Simulation summary

Q: What does DFT (PBE) give for cobalt nickel silicide (Co₃Ni₅Si₈) [Pm, no. 6]?
A: The density of electronic states g(E) within roughly 0.4 eV on either side of the Fermi level is 0.337 states/eV per atom.

Task: estimate the DFT (PBEsol) result for lithium magnesium manganese oxide (LiMg₁₄MnO₁₆) [P4/mmm, no. 123].
Answer: density of electronic states g(E) within roughly 0.4 eV on either side of the Fermi level 0.056 states/eV per atom, spin polarisation of the electronic states near the Fermi level 88.72 % and largest local spin magnetic moment μ_spin 3.617 Bohr magnetons

Q: What does DFT-LDA give for the Rh-Co compound RhCo₁₁ [Pmm2, no. 25] (P = 15 GPa)?
A: The density of electronic states g(E) within roughly 0.4 eV on either side of the Fermi level is 1.356 states/eV per atom, the spin polarisation of the electronic states near the Fermi level is 3.83 % and the largest local spin magnetic moment μ_spin is 1.514 Bohr magnetons.

Task: estimate the RPBE result for magnesium cobalt germanide (MgCo₆Ge₆) [P6/mmm, no. 191].
Answer: density of electronic states g(E) within roughly 0.4 eV on either side of the Fermi level 0.550 states/eV per atom

Task: estimate the DFT (PBEsol) result for CaCr4S8 [R-3m] (spins ferromagnetic) (remark: doubtful).
Answer: density of electronic states g(E) within roughly 0.4 eV on either side of the Fermi level 0.548 states/eV per atom and spin polarisation of the electronic states near the Fermi level 94.27 %

As measured, FePd (CuAu (L1_0) type, ordered, P4/mmm) has an ordered moment of 2.9 μB (for Fe, extrapolated to 0 K, neutron diffraction and magnetization).
Task: estimate the DFT (PBEsol) result for the Fe-Pd compound FePd [R3̄m, no. 166] (AFM, alternating (112̄0) planes).
Answer: density of electronic states g(E) within roughly 0.4 eV on either side of the Fermi level 1.421 states/eV per atom, largest local spin magnetic moment μ_spin 2.768 Bohr magnetons and total energy with respect to the ferromagnetically initialised solution 210.3 meV per Fe atom

Task: estimate the DFT (r2SCAN) result for NbSiC2 [Pm] (+1.2% biaxial strain in the (001) plane).
Answer: density of electronic states g(E) within roughly 0.4 eV on either side of the Fermi level 0.303 states/eV per atom, energy relative to the unstrained structure 3.307 meV/atom and average in-plane stress (tensile positive) 3.728 GPa

Q: What does LDA (VWN) give for yttrium scandium nitride (YSc₂N₃) [P3̄m1, no. 164]?
A: The density of electronic states g(E) within roughly 0.4 eV on either side of the Fermi level is 0.043 states/eV per atom.

Q: What does WC give for ordered Ta₀.₂₅Nb₀.₇₅O₂ [Pmmm, no. 47] (ε_biax = +2% in the (010) plane)?
A: The density of electronic states g(E) within roughly 0.4 eV on either side of the Fermi level is 0.507 states/eV per atom.

Task: estimate the PBE+D3(BJ) result for molybdenum vanadium rhenium sulfide (Mo₂VReS₈) [Pmm2, no. 25].
Answer: density of electronic states g(E) within roughly 0.4 eV on either side of the Fermi level 0.411 states/eV per atom

Q: What does DFT (PBE) give for ordered Pd₂Ge₀.₅Si₀.₅ [P6̄, no. 174]?
A: The density of electronic states g(E) within roughly 0.4 eV on either side of the Fermi level is 0.211 states/eV per atom.

Q: What does optB88-vdW give for the Au-Pd-Sn compound AuPdSn₂ [P3m1, no. 156]?
A: The density of electronic states g(E) within roughly 0.4 eV on either side of the Fermi level is 0.392 states/eV per atom.